First-principles data

| crystal | symmetry | system | functional | remark | result |
|---|---|---|---|---|---|
| Sn2 Sr5 | - | (001)-oriented film, ~8 Å thick, outermost Sn replaced by Pb | hybrid DFT (HSE06) | - | computed bandgap energy 0.22 eV |
| Cu12 Nb2 Ti1 | I4/m | - | r2SCAN+rVV10 | - | DOS within ~0.4 eV of EF 0.542 states/eV per atom |
| Ba1 O9 Pb1 Sr2 Zr2 | P3m1 | - | mBEEF | - | average volume per atom 14.8 Å³/atom |
| aluminium trichloride (AlCl₃) | - | 2D slab | HISS | - | electron affinity (EA) 1.50 eV |
| manganese fluorotitanate (MnTiF₆) | Fm-3m | (001) slab, 7.9 Å thick | DFT (r2SCAN) | - | net magnetization 0.62 μ_B/atom |
| Ga2 S1 Se1 Te1 | Cm | bismuth-on-selenium substitution, on 1 of 6 sublattice sites | DFT (r2SCAN) | - | lattice constant a 13.05 Å; unit cell dimension b 3.907 Å; lattice parameter c 5.815 Å; average distance from the impurity site to the 2 nearest atoms 2.655 Å; lattice volume change on a per-atom basis 1.448 % |
| stannous telluride (SnTe) | P-3m1 | neutral tin vacancy defect, 36-atom simulation cell, Te-rich chemical potentials | DFT (PBEsol) | - | defect formation enthalpy ΔHf -0.47 eV |
| Al5 Mn1 Pd4 | P4/mmm | (110) slab, 4.3 Å thick | DFT (PBEsol) | - | workfunction 4.80 eV |
| ordered AuBr₀.₅I₀.₅ | - | sulfur-on-iodine substitution in a sheet, on 1 of 9 sublattice sites | HISS | - | computed widest DOS gap near the Fermi level EF 2.096 eV; net spin magnetic moment per cell 1 μB; highest spin magnetic moment among all atomic sites 0.541 μB |
| Ag2 Pd9 Sn1 | P4/mmm | cadmium-on-tin substitution, on 1 of 4 sublattice sites | DFT (r2SCAN) | - | substitutional energy 0.72 eV |
| hexagonal niobium diboride | - | rhodium-on-niobium substitution, on 1 of 8 sublattice sites | DFT (r2SCAN) | - | DOS within ~0.4 eV of EF 0.313 states/eV per atom |
| Ga1 Ge1 Mn1 | P4/nmm | indium-on-manganese substitution, on 1 of 8 sublattice sites | PBEsol+DMFT | - | largest paramagnetic-state d-shell local moment at long times 2.723 μB; largest equal-time local magnetic moment of any d shell 3.098 μB |
| Bi4 Te1 Y5 | I4/m | - | GAM | - | computed bandgap energy 0.00 eV |
| Ag1 Cl3 Na2 | I4/mmm | (110) slab, 11.1 Å thick | WC | - | electron affinity (EA) 3.18 eV |
| Ag1 Cd2 Ga1 Se4 | Fmm2 | - | DFT (PBEsol) | - | electron band mass 0.04 m_e |
| Fe8 Hf5 In2 Zr1 | C2/m | - | DFT (r2SCAN) | - | DOS within ~0.4 eV of EF 0.875 states/eV per atom; alloy formation enthalpy from the R-3m parent compounds Hf₃Fe₄In and Zr₃Fe₄In 5.725 meV/atom |
| Ag5Cu4 | P31m | (10-10) surface, 4.1 Å film | DFT (PBEsol) | doubtful | DOS within ~0.2 eV of EF 0.388 states/eV per atom |
| GaAsS3Se | P1 | neutral Se-on-S antisite (site 2 of 3), 36-atom cell, from the pure elements | DFT (PBEsol) | - | defect formation enthalpy ΔHf 0.16 eV |
| Be2CdSe3 | Fdd2 | Cl substituting for Se (next to 3 Be and 1 Cd), 1 in 12 | hybrid DFT (HSE06) | - | computed widest DOS gap near the Fermi level EF 2.181 eV; computed energy gap between occupied and unoccupied states 0.000 eV |
| C8 Nb3 Ta4 V1 | P2/m | neutral oxygen in an interstitial position, supercell size: 32 atoms | hybrid DFT (HSE06) | - | DOS within ~0.4 eV of EF 0.270 states/eV per atom |
| Ca1 Ge4 O9 | C2 | - | hybrid DFT (HSE06) | - | computed bandgap energy 5.22 eV |
| I1 Pt1 Sr2 | P2₁/m | (010) slab, 8.9 Å thick | hybrid DFT (HSE06) | - | DOS within ~0.2 eV of EF 0.293 states/eV per atom |
| Bi2 Ca1 Sn2 | Cmcm | - | SG4 | doubtful | DOS within ~0.2 eV of EF 0.403 states/eV per atom |
| Ir1 Mg1 Sc2 | P4/mmm | (110) slab, 13.2 Å thick | DFT (PBEsol) | - | E_surf 1.18 J m-2 |